First-principles data

formula	space group	case	method	calculated width of the largest electronic gap close to EF [eV]	calculated E_LUMO − E_HOMO [eV]
CdHgZn6Se8	P-42m	neutral Se interstitial, 32-atom cell	HSE06	1.397	1.397